Computed values

According to r²SCAN, MgZrCo (space group Cmcm) has a density of states within about 0.2 eV of the Fermi level of 0.621 states/eV per atom.
According to HSE, La3AuCu2 (space group P4/mmm) (on the lattice of La3AuZn2) (remark: doubtful) has a density of states within about 0.2 eV of the Fermi level of 0.709 states/eV per atom.
According to HSE, Ru5Si (space group Cmmm) has a density of states within about 0.2 eV of the Fermi level of 0.704 states/eV per atom.
According to WC, Ta2V2CN (space group P-3m1) has a density of states within about 0.2 eV of the Fermi level of 0.471 states/eV per atom.
At the BLYP level, MnAu2Ga (space group Fm-3m) (+1.2% uniaxial strain along [110]) shows a density of states within about 0.2 eV of the Fermi level of 0.426 states/eV per atom, a mean Fermi velocity of 7.643 10⁵ m/s, a spin polarisation near the Fermi level of -19.27 % and a largest spin moment on one atom of 3.981 μB.
According to r²SCAN+D3(BJ)+SOC, Y3PdCu2 (space group P4/mmm) has a density of states within about 0.2 eV of the Fermi level of 0.707 states/eV per atom.
At the r²SCAN+SOC level, FeCo2AlC (space group P4/mmm) (-2% biaxial strain in the (100) plane) shows a density of states within about 0.2 eV of the Fermi level of 0.412 states/eV per atom, a largest spin moment on one atom of 2.053 μB and a largest orbital moment on one atom, in size of 0.053 μB.
At the DFT-LDA level, ZrCo3B (space group Pm-3m) shows a density of states within about 0.2 eV of the Fermi level of 0.173 states/eV per atom, a shear modulus (Hill average) of 110.8 GPa, a Young's modulus (Hill average) of 289.2 GPa, an elastic constant C11 of 477.5 GPa, an elastic constant C12 of 131.7 GPa and an elastic constant C44 of 81.64 GPa.
At the GGA-PBEsol level, MgCuZnCdSe4 (space group I-4) (at 6 GPa) shows a density of states within about 0.2 eV of the Fermi level of 0.552 states/eV per atom.
According to GAM, Hf2Ti2CN3 (space group Cmmm) has a density of states within about 0.2 eV of the Fermi level of 0.360 states/eV per atom.
According to GGA-PBEsol, HfPtPd2 (space group P4/mmm) has a density of states within about 0.2 eV of the Fermi level of 0.179 states/eV per atom, a mean Fermi velocity of 3.475 10⁵ m/s, a shear modulus (Hill average) of 103.7 GPa, a Young's modulus (Hill average) of 269.1 GPa, an elastic constant C11 of 328.9 GPa and an elastic constant C12 of 180.4 GPa.
At the GGA-PBEsol level, Sr2Fe2OS2Cl2 (space group I4/mmm) shows a density of states within about 0.2 eV of the Fermi level of 0.425 states/eV per atom, a spin polarisation near the Fermi level of -62.27 %, a shear modulus (Hill average) of 18.11 GPa, a Young's modulus (Hill average) of 49.76 GPa, an elastic constant C11 of 97.82 GPa and an elastic constant C12 of 95.00 GPa.
According to DFT-LDA, MoAl4 (space group I4/m) has a density of states within about 0.2 eV of the Fermi level of 0.509 states/eV per atom.
According to GGA-PBEsol, CaAgSi3 (space group I4mm) has a density of states within about 0.2 eV of the Fermi level of 0.220 states/eV per atom, a Drude plasma energy (mean over directions) of 5.565 eV, a Drude plasma energy (in the basal plane) of 6.566 eV, a Drude plasma energy (along c) of 2.587 eV, a resistivity times mean free path, ρλ (mean over directions) of 16.75 10⁻¹⁶ Ω m² and a resistivity times mean free path, ρλ (in the basal plane) of 12.45 10⁻¹⁶ Ω m².
According to GGA-PBEsol, Rh5Ni (space group P4/mmm) (+2% uniaxial strain along [001]) has a density of states within about 0.2 eV of the Fermi level of 1.493 states/eV per atom, an energy relative to the unstrained cell of 4.518 meV/atom and a uniaxial stress, positive in tension of 5.280 GPa.
According to HSE, Ag3Zn5 (space group Cmmm) has a density of states within about 0.2 eV of the Fermi level of 0.183 states/eV per atom.
According to GGA-PBEsol, Sc4CS2 (space group Cmmm) has a density of states within about 0.2 eV of the Fermi level of 0.562 states/eV per atom, a shear modulus (Hill average) of 63.92 GPa, a Young's modulus (Hill average) of 155.6 GPa, a Poisson's ratio (Hill average) of 0.217, a longitudinal speed of sound in a polycrystal of 7.214 km/s and a transverse speed of sound in a polycrystal of 4.338 km/s.
At the HSE level, In2Se (space group C2/m) (remark: doubtful: this method may have relaxed the cell to another structure than the given one) shows a density of states within about 0.2 eV of the Fermi level of 0.175 states/eV per atom.
According to r²SCAN, Ti3Au (space group P4/mmm) (-1% biaxial strain in the (001) plane) has a density of states within about 0.2 eV of the Fermi level of 0.981 states/eV per atom, a mean Fermi velocity of 2.125 10⁵ m/s, an energy relative to the unstrained cell of 1.193 meV/atom and a mean in-plane stress, positive in tension of -1.021 GPa.
At the GAM level, BaCuNiGa (space group R3m) (on the lattice of BaIrNiGa) shows a density of states within about 0.2 eV of the Fermi level of 0.757 states/eV per atom and a mean Fermi velocity of 3.977 10⁵ m/s.
According to WC, Zr2AgSi (space group P4/mmm) (on the lattice of Zr2AgAl) has a density of states within about 0.2 eV of the Fermi level of 0.775 states/eV per atom and a mean Fermi velocity of 3.748 10⁵ m/s.
At the DFT-LDA level, ReSeTe (space group P3m1) (on the lattice of CrSeTe) shows a density of states within about 0.2 eV of the Fermi level of 0.956 states/eV per atom, a mean Fermi velocity of 2.272 10⁵ m/s, a spin polarisation near the Fermi level of 60.62 % and a largest spin moment on one atom of 0.819 μB.
At the WC level, LiAuSn (space group P63/mmc) shows a density of states within about 0.2 eV of the Fermi level of 0.232 states/eV per atom.
At the DFT-LDA level, BaSbAs (space group Amm2) (at 4.5 GPa) (remark: doubtful) shows a density of states within about 0.2 eV of the Fermi level of 0.331 states/eV per atom.